{"formula": "BaAg2SnSeS3", "sg": "P1", "case": "H_{i}, defect formation energy minimized over growth conditions", "xc": "r²SCAN+rVV10 with HSE06 band edges", "energy of defect formation with the Fermi level at the gap centre [eV]": 1.51}
{"formula": "Ti3SnO8 (001)", "sg": "Immm", "case": "top layer 2 O, then Ti3SnO4", "xc": "DFT-r2SCAN", "γ_surf [J/m^2]": 0.82}
{"formula": "strontium dibromide (100)", "sg": "Pnma", "case": "top layer Br, then Br and Sr, from the bulk band edges", "xc": "DFT-HSE06", "electron affinity χ [eV]": 1.81}
{"formula": "FeNi5", "sg": "Cmmm", "case": "(001) surface, ending in 3 Ni over FeNi2 and, on the other side, ending in FeNi2 over 3 Ni", "xc": "DFT-r2SCAN", "mean surface energy γ [J/m^2]": 2.60, "mean surface stress (fxx + fyy)/2 (tension positive) [N/m]": 2.3}
{"formula": "elemental silicon-I", "case": "F_{i}-Ga_{Si} associate", "xc": "DFT-HSE06", "pair binding energy for Fermi energy at the valence band edge (isolated defects minus complex) [eV]": 0.85, "pair binding energy for Fermi energy at mid-gap (isolated defects minus complex) [eV]": 0.85, "pair binding energy for Fermi energy at the conduction band edge (isolated defects minus complex) [eV]": 0.17, "pair binding energy for neutral pair from neutral constituents (isolated defects minus complex) [eV]": 1.99}
{"formula": "Ba3Ti2S7 (101)", "sg": "I4/mmm", "case": "top layer a half-occupied layer of Ba, then S", "xc": "DFT-r2SCAN", "γ_surf [J/m^2]": 0.50}
{"formula": "Cu2HgSiTe3Se", "sg": "Cm", "case": "Cr on Cu's site, in the growth that favours it most", "xc": "r²SCAN+rVV10 with HSE06 band edges", "remark": "further charges may be stable", "energy of defect formation with the Fermi level at the gap centre [eV]": 1.52}
{"formula": "LaYS3", "sg": "P21/m", "case": "(10-1) surface, ending in S (out of LaS) over S, Y, La (out of LaS) and S, from the bulk band edges", "xc": "DFT-r2SCAN", "ionization potential [eV]": 6.13}